First-principles data

We ran optB86b-vdW on Ga3Si4S3 [#164] and found that its ΔHf is -0.38 eV atom⁻¹. We ran the study of a defect (r2SCAN, against HSE06's band edges) on the H_i defect in La2BaO4 [#227] and found that its formation energy of the defect with the Fermi level at mid-gap, under growth conditions that favour it is 0.69 eV. We ran r2SCAN on Hf2CN [#166] and found that its modulus of rigidity (G) is 199 GPa and its modulus of elasticity in tension is 477 GPa. We ran RPBE on a (1 0 1) slab of Co2TiScSi2 [#11] (remark: on (101), next to Si and Ti) and found that its RPBE energy barrier for dissociative chemisorption of N2(g) is 0.63 eV.